cubic indium phosphide in F-43m, #216, (110) slab, d_slab = 10.5 Å | HSE06@PBE | electron affinity: 3.92 eV; vs measured: electron affinity 4.38 eV (single crystal, (110) face, photoelectric threshold minus gap)